Crystal & Symmetry & Theory & Result \\
\hline
YSc$_{4}$Se$_{5}$ & Immm & r2SCAN & free-carrier plasma energy without interband screening 5.67 eV; lowest principal unscreened plasma frequency 5.58 eV; first (lowest) plasmon energy 2.54 eV; transparency bandwidth above the plasmon resonance 0.00 eV; −ε$_{1}$/ε$_{2}$ at 633 nm 1.4; solar energy absorption of an opaque layer 37 % \\
MgHfPtCu & F-43m & r2SCAN & free-carrier plasma energy without interband screening 5.23 eV; first (lowest) plasmon energy 13.67 eV; −ε$_{1}$/ε$_{2}$ at 633 nm 0.51; solar energy absorption of an opaque layer 40 %; VLT (10 nm film) 47 %; average imaginary part of the interband relative permittivity (800–2500 nm) 33 \\